Simulation summary

Within r²SCAN, Gd3Co4Sn13 (space group Pm-3n) is found to have a states at Fermi level with spin-orbit coupling of 0.35 per eV per atom.